crystal; space group; case; theory; remark; ΔE_f [eV per atom]; experimental value
SrCdC2N4; R-3m; 1:1 superlattice; PET-OMat-S (machine-learned potential); -; -0.45; -
Sn2GePb7; R3m; -; vdW-DF2; doubtful: it includes the strain energy of another functional's geometry; 0.25; -
Ag2SO2; Fdd2; -; vdW-DF2; doubtful: it relaxed to a cell whose proportions differ from the given one's by over 8%; -0.15; -
Mg2Si; P-62m; -; vdW-DF2; -; -0.06; Mg2Si (cubic, Fm-3m): formation enthalpy -63.59 kJ/mol